(0001) face of beta-Si3N4 bearing 6.0 OH and 6.0 NH species per square nanometre, surface N atom (bonded to 2 H and 2 Si; donating an H bond to Cl, donating 2 H bonds to O; 1.3 Å below the adsorbate-free surface's top heavy atom) beside intact adsorbed TaCl5, 0.67 nm⁻² coverage
functional: r2SCAN+rVV10
remark: the surface is metastable, as it has a lower form; a bond of the surface opens
d_min(N–H): 1.03 Å
distance from N to its farthest bonded H neighbor: 1.04 Å
d_min(N–Si): 1.82 Å
distance from N to its farthest bonded Si neighbor: 1.84 Å
shortest donated H-bond distance d(H···O): 1.79 Å
hydrogen-bond distance from the donated H to the Cl acceptor: 2.56 Å